Simulation summary

| formula | symmetry | functional | remark | formation energy [eV/atom] |
|---|---|---|---|---|
| Al1 Au1 C2 V4 | P-6m2 | MACE-MPA-0 (machine-learned potential) | - | -0.47 |
| Ag4 Sn1 | R-3m | DFT-r2SCAN | - | 0.11 |
| Sn4 Ti6 Zr1 | R-3m | DFT-HSE06 | doubtful: it includes the strain energy of another functional's geometry | -0.43 |
| Pd1 Pt1 V1 | Fmm2 | PET-OMat-S (machine-learned potential) | - | -0.43 |